Simulation summary

With r²SCAN, we obtain for Sc2In2GaN5 [R3m] (+1% uniaxial strain along [0001]) an electron band mass of 0.41 m0.